Simulation summary

transition-state theory on RPBE//r2SCAN+rVV10 predicts that the etch step (*O)SiF3 + COF2(g) → *OCOF + SiF4(g) (COF2 breaking the last Si-O back bond; once the site has reacted with 2 HF) on SiO2 (amorphous, OH surface density 4.1/nm²) (scission of the 1.60 Å bond at the Si with starting bonds Si-F 1.56, 1.57, 1.57 Å and Si-O 1.60 Å, in-plane cell area 1.45 nm²) (remark: r2SCAN+rVV10 missed its lab check on barriers; one patch of a glass that a learned potential made; one site of one small amorphous model; the surface is metastable, as it has a lower form) has a log₁₀ of the barrier-crossing rate (s⁻¹ per free site) from the gas phase at 25 °C and 1 Torr of -34.6, a log₁₀ of the barrier-crossing rate (s⁻¹ per free site) from the gas phase at 250 °C and 1 Torr of -19.6 and a log₁₀ of the barrier-crossing rate (s⁻¹ per free site) from the gas phase at 600 °C and 1 Torr of -11.5.